Simulation summary

GGA-PBE run on Sn2Pb4C3Ge3 in P3m1, No. 156 finished: DOS within ~0.4 eV of EF = 0.327 states/eV per atom
PBE+D3(BJ) run on W3ReS8 (tungsten rhenium sulfide) in Pmm2, No. 25, -2.4% uniaxial strain along [001] finished: DOS within ~0.4 eV of EF = 0.233 states/eV per atom, strain energy per atom = 6.561 meV/atom, uniaxial tensile stress (negative in compression) = -5.171 GPa